First-principles data

Formula	Space group	System	Method	Remark	Result
CdTe	-	Ge diffusing interstitially, zinc-blende, q=+2	RPA+ on HSE06's orbitals	this method missed its lab check	3D migration barrier 0.92 eV
hcp Ho(0001)	-	Ho-terminated, with Ho beneath	DFT (r2SCAN)	-	isotropic surface stress f (tensile positive) 0.9 N/m
PbTi2O6	C2/m	Nb on Ti's site	hybrid DFT (HSE06)	-	(0/1+) charge transition level above the VBM 2.22 eV; (0/1+) charge transition level below the CBM 0.00 eV
Bi2Si3O9	P63/m	Bi vacancy	r2SCAN with HSE06 band edges	further charges may be stable	ZPL (e⁻ capture at q = -2) 2.85 eV; Franck–Condon shift for electron capture at charge -2 1.62 eV; mean phonon energy Eph for capture of an electron by the -2 charge state 69 meV; classical barrier for electron capture by multiphonon emission at a center of charge -2 0.24 eV; peak emission energy Eem for electron capture at charge -2 (if radiative) 1.23 eV; photoluminescence linewidth at 300 K for recombination of a conduction-band electron with the defect in charge state -2 0.84 eV
3C-SiC	F-43m	O on C's site next to interstitial H	DFT (r2SCAN)	-	binding energy Eb (O_C (q = +2) + H_i (q = +1) -> (O_C–H_i) (q = +3), positive means attraction) -0.80 eV; binding energy Eb (O_C (q = +2) + H_i (q = -1) -> (O_C–H_i) (q = +1), positive means attraction) 1.81 eV
Ca2Rh3O8(31-1)	C2/m, No. 12	terminated by 2 O, with Rh beneath, from the bulk band edges	DFT (r2SCAN)	-	valence band maximum below the vacuum level 5.16 eV
Ni3Pd7(510)	C2/m, No. 12	Ni3Pd7-terminated, with Ni3Pd7 beneath	DFT (r2SCAN)	-	surface energy σ 1.52 J/m^2
rock-salt SrO	Fm-3m	La on Sr's site	r2SCAN with HSE06 band edges	-	(0/1+) charge transition level below the CBM 0.02 eV
HfZrCN(10-14)	R3m, No. 160	HfZrCN-terminated, with HfZrCN beneath	DFT (r2SCAN)	-	WF 2.71 eV
Co2FeO4(001)	Imma, No. 74	terminated by half a layer of Co, with Co2O4 beneath, from the bulk band edges	r2SCAN+U	-	valence band maximum below the vacuum level 5.14 eV
SrMg2N2	P-3m1, No. 164	Gd on the Sr site (Gd_Sr)	hybrid DFT (HSE06)	further charges may be stable; 4f levels left out	(0/1+) charge transition level above the VBM 2.90 eV; (0/1+) charge transition level below the CBM 0.01 eV
As2Se3(101)	Pnma, No. 62	Se-terminated, with Se beneath	r2SCAN+rVV10	-	offset of occupied surface levels above the VB edge 0.14 eV; isotropic surface stress f (tensile positive) 0.3 N/m
Ba2Gd(BO3)2Cl	P21/m	(101) surface, ending in Cl over 2 O	DFT (r2SCAN)	-	offset of occupied surface levels above the VB edge 0.33 eV; isotropic surface stress f (tensile positive) 0.3 N/m
ThRu2Si2	I4/mmm, No. 139	dilute-limit Sr incorporation	DFT (r2SCAN)	it replaces Th	solution energy at the solubility limit 0.30 eV; misfit volume ΔV 2.0 Å³ per solute atom
Sr2CrMoO6(20-1)	C2/m, No. 12	terminated by half a layer of Cr, with 2 O beneath	r2SCAN+U	-	site-projected magnetic moment of the outermost Cr atoms 2.05 Bohr magnetons; site-projected magnetic moment of the outermost Mo atoms 0.43 Bohr magnetons
Nd10Au3As8O10(001)	I4/m, No. 87	terminated by 4 Nd, with 10 O beneath and, on the other side, Nd-terminated, with Au3As8 beneath	DFT (r2SCAN)	-	γ_avg 1.25 J/m^2; tensile surface stress averaged over both faces and all in-plane directions 0.6 N/m
La0.875Y0.125VO4	I4_1/amd, No. 141	randomly substituted solid solution	DFT (r2SCAN)	-	V/N 15.0 Å³/atom
Ba3MoO6	C2/m, No. 12	missing O atom (v_O)	hybrid DFT (HSE06)	further charges may be stable; The perfect crystal gains by a distortion that a defect or a carrier set off in another calculation, so it is probably unstable at 0 K, and these numbers are for the undistorted form	(1+/2+) charge transition level above the VBM 2.93 eV; (1+/2+) charge transition level below the CBM 0.38 eV
V5Te4(001)	C2/m, No. 12	Te-terminated, with V beneath	DFT (r2SCAN)	-	surface energy σ 0.34 J/m^2
MnIr6Al5	Cmmm	(001) surface, ending in half a plane of Al over 3 Ir	DFT (r2SCAN)	-	WF 4.22 eV
cubic BAs	F-43m	Si on B's site next to a vacancy of B	hybrid DFT (HSE06)	another spin is within 0.1 eV	magnetic moment (q = +1) 1 Bohr magnetons
SrY2O4(100)	Cmcm, No. 63	SrY2O4-terminated, with SrY2O4 beneath	DFT (r2SCAN)	-	shift of the outer Sr atoms toward the vacuum, relative to the slab midplane 0.07 Å; shift of the outer Y atoms toward the vacuum, relative to the slab midplane -0.19 Å
CuZn(OH)3Cl(10-1)	P2_1/m, No. 11	Zn-terminated, with Cl beneath, from the bulk band edges	hybrid DFT (HSE06)	-	CBM depth below vacuum 3.44 eV
Sr4Ti3IrO12(001)	P4/m, No. 83	Sr2O2-terminated, with TiIrO4 beneath, from the bulk band edges	DFT (r2SCAN)	-	CBM depth below vacuum 2.44 eV
LiBeN	P2_1/c, No. 14	interstitial N (N_i)	r2SCAN with HSE06 band edges	-	(3-/1-) charge transition level above the VBM 3.63 eV; (3-/1-) charge transition level below the CBM 0.27 eV
beta-InSe	-	P on the Se site (P_Se)	hybrid DFT (HSE06)	-	(1-/0) charge transition level above the VBM 0.28 eV; (1-/0) charge transition level below the CBM 0.92 eV
CdC4N2H4Cl2	C2/m	-	r2SCAN+rVV10	-	overall nucleus-to-nucleus thickness of the 2D sheet 4.01 Å; basal spacing of the crystal 5.84 Å; minimum interlayer atom–atom distance 2.59 Å
Rh	Fm-3m, No. 225	migration of the Cr_Rh–v_Rh pair, fcc	DFT (r2SCAN)	-	3D migration barrier 1.71 eV; energy of the highest saddle point for an impurity jump 1.22 eV; diffusion activation energy 3.59 eV; formation energy of a vacancy 1.81 eV; solute-vacancy binding energy (positive = attractive) -0.07 eV
Cu2InAlTe4(101)	I-4, No. 82	Te-terminated, with Al beneath, from the bulk band edges	r2SCAN+rVV10	-	CBM depth below vacuum 4.00 eV
Sn(IO3)4	P-1, No. 2	Cr on the Sn site (Cr_Sn)	r2SCAN+rVV10 with HSE06 band edges	-	no. of unpaired electrons for defect charge -4 0.00
HgBeS2(101)	I-42d, No. 122	terminated by half a layer of S, with Hg beneath, from the bulk band edges	hybrid DFT (HSE06)	-	CBM depth below vacuum 4.43 eV
Cd0.875Sn0.125S	P6_3mc, No. 186	randomly substituted solid solution	r2SCAN+rVV10	The cell didn't keep the structure that is given, since its atoms moved up to 1.8 Å from their sites, so its values are those of a distorted form	mixing energy per atom (ΔE_mix) 18.4 meV/atom; mixing enthalpy interaction parameter 0.336 eV per shared site; crystallographic density Dx 4.77 g/cm^3; relative volume deviation from Vegard's law -1.7 %